Calculated properties

## B3 aluminium phosphide
hybrid DFT (HSE06) results
magnetic moment per atom: 0.0 μB/atom

## AlGeO3 (P-31m, No. 162)
HSEsol results
magnetic moment per atom: 0.0 μB/atom

## CaAgAs (calcium silver arsenide) (Pnma, No. 62)
DFT (r2SCAN) results
magnetic moment per atom: 0.0 μB/atom

## AgCuZnSnSe4 (I-4)
r2SCAN+rVV10 results
magnetic moment per atom: 0.0 μB/atom

## La2Ga2Se (R-3m)
r2SCAN+D4 results
magnetic moment per atom: 0.0 μB/atom

## Al4CON2 (Pmn2_1, No. 31)
DFT (r2SCAN) results
magnetic moment per atom: 0.0 μB/atom

## Al4ZnAs4Se (R3m, No. 160)
DFT (r2SCAN) results
magnetic moment per atom: 0.0 μB/atom

## Cu2Ge (P63/mmc)
DFT (r2SCAN) results
magnetic moment per atom: 0.0 μB/atom

## intermetallic Zr2Pd2Au (I4/mmm, No. 139)
DFT (r2SCAN) results
magnetic moment per atom: 0.0 μB/atom

## Cs2BiHgBr6 (Fm-3m)
r2SCAN+rVV10 results
magnetic moment per atom: 0.0 μB/atom

## Sr3Mo2O7 (C2/c)
r2SCAN+U results
magnetic moment per atom: 0.0 μB/atom

## intermetallic Fe5Ni3 (P4/mmm, No. 123)
DFT (r2SCAN) results
magnetic moment per atom: 2.0 μB/atom
measured: Fe0.625Ni0.375 (alloy): saturation moment per atom = 1.914 μB (2 K, mean moment, mainly fcc)

## B2 CuSc
DFT (r2SCAN) results
magnetic moment per atom: 0.0 μB/atom

## AlS (aluminum monosulfide) (P6_3/mmc, No. 194)
optB86b-vdW results
magnetic moment per atom: 0.0 μB/atom

## SnGe4O9 (C2, No. 5)
DFT (r2SCAN) results
magnetic moment per atom: 0.0 μB/atom

## Rh8Ir (I4/mmm)
DFT (r2SCAN) results
magnetic moment per atom: 0.0 μB/atom

## MgNi3Si2 (Imm2)
DFT (r2SCAN) results
magnetic moment per atom: 0.0 μB/atom

## BeIn2S4 (beryllium indium sulfide) (I-42m, No. 121)
r2SCAN+rVV10 results
magnetic moment per atom: 0.0 μB/atom

## Cu2CdSnTe4 (copper cadmium tin telluride) (I-42m, No. 121)
HSE06+D3 results
magnetic moment per atom: 0.0 μB/atom

## Hg4OS3 (P-43m, No. 215)
DFT (r2SCAN) results
magnetic moment per atom: 0.0 μB/atom

## intermetallic TiCuSn (P6_3mc, No. 186)
r2SCAN+rVV10 results
remark: the magnetic order is undecided
magnetic moment per atom: 0.0 μB/atom

## Ba2AuIn5 (Amm2)
DFT (r2SCAN) results
magnetic moment per atom: 0.0 μB/atom

## InGeS3 (P-31m, No. 162)
r2SCAN+rVV10 results
magnetic moment per atom: 0.0 μB/atom

## Nb2VB6 (niobium vanadium boride) (P6/mmm, No. 191)
DFT (r2SCAN) results
magnetic moment per atom: 0.0 μB/atom